- triclinic KHTe in P1, No. 1: HSE06 (remark: doubtful) calculated largest gap near E_F 1.052 eV, calculated ε(lowest unoccupied) − ε(highest occupied) 1.052 eV
- trigonal Ta2NbSiC4 in P3m1, No. 156, phosphorus-for-carbon substitution (P_C) (next to 1 Nb and 3 Ta), 1 of 16 replaced: PBEsol electronic density of states near the Fermi level (within about 0.4 eV) 0.389 states/eV per atom
- tetragonal Sc2Cu3 in I4/mmm, No. 139: HISS calculated VBM–CBM gap 0.0 eV
- tetragonal AuSn5P4 (001) surface in I4/mmm, No. 139, thickness t = 13.8 Å: rev-vdW-DF2 electronic density of states near the Fermi level (within about 0.2 eV) 0.376 states/eV per atom
- monoclinic TiAlV2C4 (010) surface in C2/m, No. 12, thickness t = 4.4 Å: LDA (remark: doubtful: the cells may differ in a second way, such as a distortion that only some of them made, so their differences needn't come from the stated change) electronic density of states near the Fermi level (within about 0.2 eV) 0.378 states/eV per atom
- Mo2IrCo in P4/mmm: PET-OMat-S (machine-learned potential) elastic modulus C44 178.0 GPa, Poisson's ratio (Voigt–Reuss–Hill average) 0.287, longitudinal sound velocity v_l (polycrystalline) 5.885 km s⁻¹, speed of sound (shear waves, polycrystal) 3.218 km s⁻¹, Debye characteristic temperature from elastic data 443.4 K
- tetragonal rubidium calcium chloride (RbCaCl3) in I4/mcm, No. 140, (100)-oriented surface, thickness t = 14.7 Å: r²SCAN avg. NN distance r_NN 2.811 Å, separation of the film's two opposite outermost atomic planes 13.86 Å, minimum distance between any two atoms 2.598 Å
- tetragonal Zr2PdAl2 in P4/mbm, No. 127: PBEsol (remark: doubtful: the cell is unstable against strain in DFT) elastic modulus C11 14.19 GPa, elastic modulus C12 288.9 GPa, elastic modulus C13 90.01 GPa, elastic modulus C33 186.1 GPa, elastic modulus C44 97.49 GPa
- trigonal RhPt4Pd7 in P-3m1, No. 164, gold-for-platinum substitution (Au_Pt) (site 2 of 2), 8.33% Au doping: HSE06 electronic density of states near the Fermi level (within about 0.4 eV) 1.169 states/eV per atom
- orthorhombic SrCu2O3 in Cmmm, No. 65, bromine-for-oxygen substitution (Br_O) (6-fold site), 1 of 18 replaced: LDA+U electronic density of states near the Fermi level (within about 0.4 eV) 0.313 states/eV per atom
- TiNb10 in C2/m, (001) surface, 6.2 Å film: HSE06 electronic density of states near the Fermi level (within about 0.2 eV) 0.896 states/eV per atom
- hexagonal Zr2Pt2GaAl in P-6m2, No. 187, germanium-for-gallium substitution (Ge_Ga), 1 of 6 replaced: r2SCAN+rVV10+SOC (remark: doubtful: it includes the strain energy of another functional's geometry) substitution energy 0.2 eV
- tetragonal Rb2N3I in P4/mbm, No. 127, germanium-for-nitrogen substitution (Ge_N) (5-fold site), 1 of 12 replaced: PBEsol cell spin magnetic moment 1 μ_B, largest single-site spin moment (m_max) 0.131 μ_B
- tetragonal Mn2FeCoN4 in I-4, No. 82, magnesium-for-manganese substitution (Mg_Mn) (site 1 of 2), 1 of 8 replaced: r²SCAN unit-cell parameter a 4.246 Å, cell parameter along the c axis 8.448 Å, average distance from the impurity site to the 4 nearest atoms 2.004 Å, relative change in volume per atom 1.555 %
- trigonal Mn2Fe5Co (11-20) surface in P3m1, No. 156, thickness t = 4.9 Å: PBEsol (remark: doubtful: the cells may differ in a second way, such as a distortion that only some of them made, so their differences needn't come from the stated change) workfunction 4.2 eV
- Ba3LaFe2O9 in P-3m1, neutral La-on-Ba antisite (12-fold site), 30-atom cell: r²SCAN electronic density of states near the Fermi level (within about 0.4 eV) 0.123 states/eV per atom, spin polarization around the Fermi energy 98.99 %, cell spin magnetic moment 15 μ_B, largest single-site spin moment (m_max) 3.165 μ_B